Calculated properties

rev-vdW-DF2 gives an ordered monolayer of the amine C8H19N (R-NH2 → RNH2*, R = octyl) on bare Nb(110) (3.72 molecules per nm², 2 per cell) (remark: this kind of calculation missed its lab check; such tilts were far too large) a mean tilt angle θ of the tails relative to the surface normal of 50.5 °. rev-vdW-DF2 predicts that an ordered monolayer of the thiol C7H8S (R-SH → RS* + H*, R = benzyl, H* on a surface anion) on pristine α-Al2O3(0001) (coverage 5.11 molecules nm⁻², 2 per surface cell) (remark: this kind of calculation missed its lab check; such tilts were far too large) has a mean tilt angle θ of the tails relative to the surface normal of 10.5 °.